Simulation summary

Q: What does HSE06+D3(BJ) give for a neutral Br-site vacancy in HfBr$_2$I$_2$ in P2/c (30 atoms per supercell)?
A: The theoretical widest gap near the Fermi level is 1.680 eV, the theoretical gap between filled and empty levels is 1.365 eV, the net spin moment of the cell is 1 μB and the largest spin moment on one atom is 0.281 μB.

Task: estimate the HSEsol result for KHO in P21/c.
Answer: theoretical smallest direct gap 5.504 eV

Task: estimate the HSE06 result for Mg$_4$ZnSTe$_4$ in P1.
Answer: theoretical band gap 3.04 eV

Task: estimate the HSE06 result for a Mg-on-Ta substitution in Ta$_2$O$_5$ in Cmmm (1 out of 8).
Answer: theoretical gap between filled and empty levels 0.207 eV, net spin moment of the cell 3 μB and largest spin moment on one atom 0.900 μB